DFT results

DFT (r2SCAN) predicts that Y3Si6N11 [P4bm, No. 100] (under biaxial strain of -1.5% in the (001) plane) (remark: doubtful) has a mean electron effective mass of 1.11 electron masses.

DFT (PBEsol) predicts that ScInAl2O6 [R3] has a mean electron effective mass of 0.41 electron masses.

DFT (LDA) predicts that CuInBr4 [P2/m, No. 10] (remark: doubtful: the gap is so narrow that the bands may be inverted) has a mean electron effective mass of 0.38 electron masses.

RPBE predicts that ordered CdS0.5Se0.5 [Cm, No. 8] (under biaxial strain of +1% in the (100) plane) has a mean electron effective mass of 0.10 electron masses.

DFT (PBE) gives BaSrZrHfO6 [Pmmm] a mean electron effective mass of 0.47 electron masses.

DFT (PBE) gives Sr2MgB2S6 [C2/m, No. 12] a mean electron effective mass of 0.81 electron masses.

mBJ predicts that K5SnAs3 [P21/c, No. 14] (+1% (001) biaxial strain, out-of-plane dimension fixed) has a mean electron effective mass of 0.38 electron masses.

PBE+D4 predicts that α-NaS [P-62m, No. 189] (-1% strain applied along the [1-100] axis) has a mean electron effective mass of 0.38 electron masses.

DFT (PBEsol) predicts that In3GaAl2N6 [P3m1, No. 156] (uniaxial strain ∥ [1-100]: +1.5%, transverse dimensions constant) has a mean electron effective mass of 0.10 electron masses.

rev-vdW-DF2 predicts that Sc2Ge2Te5 [P-3m1] has a mean electron effective mass of 0.49 electron masses.

DFT (PBEsol) gives Na2BiVO6 [R3, No. 146] (with the lattice vectors of Na2BiNbO6) (remark: doubtful) a mean electron effective mass of 0.98 electron masses.

PBE+U gives CuMgHBr2 [P2/m, No. 10] a mean electron effective mass of 0.47 electron masses.

DFT (PBEsol) gives La2ScAlO6 [I4/m, No. 87] (+1% strain applied along the [100] axis) a mean electron effective mass of 0.68 electron masses.

RPBE predicts that ordered In0.25Ga0.75N [P3m1, No. 156] (with the lattice vectors of InAl3N4) has a mean electron effective mass of 0.15 electron masses.

revPBE gives O3-type NaCoO2 (pressurized to 10 GPa) (remark: doubtful) a mean electron effective mass of 1.17 electron masses.

GLLB-SC gives a 2D sheet of SbNbC2 (uniaxially strained in-plane by +2.4%, normal to a shortest lattice vector) a mean electron effective mass of 0.27 electron masses.

DFT (PBEsol) gives a 2D sheet of ordered GaSe0.75S0.25 a mean electron effective mass of 0.20 electron masses.

DFT (PBEsol) gives HfSnGe2O8 [I-4, No. 82] a mean electron effective mass of 0.28 electron masses.

DFT (PBE) predicts that MgCdZn2O4 [P3m1] (+2% uniaxial strain along [11-20], other dimensions held) has a mean electron effective mass of 0.16 electron masses.

rev-vdW-DF2 predicts that Pd3P2S8 [P-3m1, No. 164] (-3% strain applied along the [1-100] axis) has a mean electron effective mass of 0.96 electron masses.

DFT (PBEsol) predicts that HInO2 [Pmn21, No. 31] has a mean electron effective mass of 0.23 electron masses.

GLLB-SC predicts that NaLiTaNbO6 [C2, No. 5] (under biaxial strain of +2% in the (100) plane) (remark: doubtful) has a mean electron effective mass of 5.21 electron masses.

DFT (PBEsol) predicts that Al4PAs2Sb [Pmm2, No. 25] has a mean electron effective mass of 0.27 electron masses.

DFT (PBE) predicts that Pb2ZrTiO6 [P4/mmm, No. 123] (remark: doubtful) has a mean electron effective mass of 0.80 electron masses.

DFT (PBE) gives InGaAl2O6 [R3, No. 146] (under biaxial strain of +0.8% in the (0001) plane) a mean electron effective mass of 0.27 electron masses.

DFT (LDA) predicts that a 2D sheet of Ge2PBr (uniaxial Δa/a_0 = +2.4%, with a the shortest lattice vector) has a mean electron effective mass of 0.18 electron masses.

PBE+D3(BJ) gives ordered MoSe1.5Te0.5 [P3m1, No. 156] a mean electron effective mass of 0.52 electron masses.

GLLB-SC gives Ga8PAs6Sb [Pmm2, No. 25] (under biaxial strain of +2% in the (001) plane) a mean electron effective mass of 0.04 electron masses.

DFT (r2SCAN) gives Y2ScGaN4 [Cm] a mean electron effective mass of 0.35 electron masses.

DFT (LDA) predicts that Na3SbSeS3 [R3m] (-2.25% biaxial strain in the (0001) plane, other dimensions held) has a mean electron effective mass of 0.72 electron masses.

DFT (PBEsol) gives ordered Zr0.8Hf0.2O2 [R-3m, No. 166] (+2% (0001) biaxial strain, out-of-plane dimension fixed) a mean electron effective mass of 0.87 electron masses.

DFT (r2SCAN) predicts that Ba3Sn2TiO9 [P4/mmm] (+0.8% biaxial strain in the (100) plane) has a mean electron effective mass of 0.26 electron masses.